Computed values

HSE06 on r2SCAN geometries run on amorphous mixed oxide of indium, gallium and zinc in the atomic proportions 1:1:2, Zn atom (bonded to 3 O; to 4 O without the defect; 2.18 Å from the defect) at an O vacancy holding one H (charge -1; as H on metal; the missing O was bonded to 1 In, 1 Ga and 2 Zn; nearest metals In at 1.7 Å, Zn at 2.1 Å, Zn at 2.2 Å, Ga at 2.6 Å and Ga at 3.5 Å) (remark: such values missed their lab check; a learned potential made the glass; metals trap two of the electrons, and in HSE06 such forms are almost never as stable as charge +1; the sign means little, as η is near 1) finished: quadrupole coupling C_Q of ⁶⁷Zn = 17.4 MHz
TASK on r2SCAN geometries run on AlP (F-43m) with Te replacing 1.56% of the P atoms (3.8×10²⁰ cm⁻³), without spin-orbit coupling, periodic arrangement of neutral dopant atoms, undoped bulk r2SCAN cell dimensions (remark: not checked against measurements) finished: calculated band gap of the undoped host = 2.491 eV
r2SCAN on HSE06 geometries run on HfO2 (Pca21), Sr on Hf's site next to interstitial H, charge 0, spin 1/2, about C1 symmetry, nucleus: Hf with 7 O at 2.01 to 2.26 Å, 2.08 Å from the atom with the most spin (remark: this charge is never the stable one; the electron may be partly the host's own; the isotropic part lacks core polarization) finished: isotropic ¹⁷⁷Hf hyperfine coupling a = -23.4 MHz, axial ¹⁷⁷Hf hyperfine coupling b (A∥ = a + 2b) = -0.75 MHz
HISS run on alpha-quartz SiO2 (P3221), Ge on Si's site next to Sn on Si's site, net spin 1 μB at charge -1 and 0 μB at charge -2 (remark: the same atoms are lower as another defect; such barriers missed their lab check, and real ones can be far lower) finished: classical capture barrier from the configuration-coordinate curves (electron capture at charge -1) = 0.00 eV, Marcus capture barrier (electron capture at charge -1) = 0.00 eV
optB88-vdW//rev-vdW-DF2 run on reaction WCl6(g) + (CH3)3CNH2(g) → W(s) + CH3CCH(g) + HCN(g) + 6 HCl(g) (remark: this method missed its lab check, putting depositions too far uphill) finished: electronic reaction energy = 6.95 eV, reaction free energy with each gas at 1 bar (200 °C) = 1.89 eV, reaction free energy with each gas at 1 bar (300 °C) = 1.00 eV, reaction free energy with each gas at 1 bar (400 °C) = 0.11 eV
RPBE//r2SCAN+rVV10 run on GaF₃(011̄2) (5-fold-coordinated site), reaction Ga* + NMe3(g) → Ga(NMe3)* at a top Ga atom (originally bonded to 5 F), surface area of 2.01 nm² per cell (remark: not checked against measurements) finished: reaction energy of the ligand's uptake = -0.52 eV
r2SCAN-D4//ωB97X-D3(BJ) run on gas-phase dissociative ionization e⁻ + In(NMe2) → In + NMe2⁺ (rearranged) + 2 e⁻ (remark: not checked against measurements) finished: thermochemical threshold energy at 0 K = 8.32 eV
G0W0@ωB97X-D3(BJ)//ωB97X-D3(BJ) run on gaseous LaH(iPr)2, name: hydridodiisopropyllanthanum (remark: not checked against measurements) finished: binding energy of occupied level 7 (counted from the highest, with levels of like energy grouped) = 14.2 eV, binding energy of occupied level 8 (counted from the highest, with levels of like energy grouped) = 14.5 eV, binding energy of occupied level 9 (counted from the highest, with levels of like energy grouped) = 14.9 eV, binding energy of occupied level 10 (counted from the highest, with levels of like energy grouped) = 15.4 eV, binding energy of occupied level 11 (counted from the highest, with levels of like energy grouped) = 18.5 eV, binding energy of occupied level 12 (counted from the highest, with levels of like energy grouped) = 22.3 eV
HISS run on O vacancy close to the o-HfO₂(100)/a-SiO₂ heterointerface, at a depth of 5.9 Å in amorphous SiO₂ from interface 2, 2-fold coordinated by Si (remark: one site in one model; the same calculation in HSE06 missed its lab check) finished: transition level above valence band of orthorhombic HfO2 (+2/0) = 2.14 eV
r2SCAN on HSE06 geometries run on tetragonal germania, gallium–gallium defect pair (Ga_Ge–Ga_Ge), charge 0, spin 1, about Cs symmetry, nucleus: O with 3 Ge at 1.89 to 1.90 Å, 4.9 Å from the atom with the most spin, mean of 2 alike (remark: in a test radical the isotropic part was over 25% off the all-electron value) finished: isotropic ¹⁷O hyperfine coupling a = -2.82 MHz, axial ¹⁷O hyperfine coupling b (A∥ = a + 2b) = -3.81 MHz
HISS run on B_Si–H complex near the Si(001)/SiO₂ interface, 0.6 Å deep in Si, measured from interface 1 (remark: one site in one model; one charge is only metastable; the same calculation in HSE06 missed its lab check) finished: transition level above valence band of Si (+1/0) = -1.54 eV, transition level above valence band of Si (0/-1) = 3.77 eV, transition level above valence band of Si (0/-2) = 2.54 eV
RPBE-D3//r2SCAN+rVV10 run on EtOH adsorbed on Ge(100)-(2×1), with one SH and one H on each dimer, and every SH on the same side of the row, coverage 0.78 per nm², intact (remark: not checked against measurements) finished: adsorption energy (negative if bound) = -0.47 eV